First-principles data

Within r2SCAN ΔSCF on r2SCAN+rVV10 geometries, a surface Zr atom (bonded to 6 O, and to N of the adsorbate; 1.3 Å below the adsorbate-free surface's top heavy atom) beside the adsorbed product of the step O-H* + O-Zr(C5H5)(NMe2)2* → (O)2Zr(C5H5)(NMe2)* + HNMe2 (earlier: ZrCp(NMe2)3 binds at O-H and loses NMe2 as HNMe2) on hydroxylated m-ZrO₂(1̄11) slab with 4.5 bridge-bonded OH per nm² of surface (adsorbate coverage of 0.75 per nm²) (remark: its lab check passed, but had no case like this; its calibration, in a metal, may not carry over; the product may have lower forms; less sure for a transition metal in a compound) is found to have a BE(Zr 3d5/2) relative to E_vac of the surface prior to adsorption (single-line experimental calibration) of 186.08 eV.